{"compound": "3C-SiC", "space_group": "F4̄3m", "system": "Y substitutional on Si, charge +1, 2 unpaired electrons", "method": "r²SCAN", "radial distance R of the 2 nearest C atoms from Y [angstrom]": 2.21, "stretching force constant between yttrium and each of its 2 nearest carbon atoms [eV/Å²]": 10.6, "d(Y–C) for the 3rd–4th nearest C atoms [angstrom]": 2.24, "radial force constant per pair for the 3rd to 4th shortest Y–C distances [eV/Å²]": 8.8}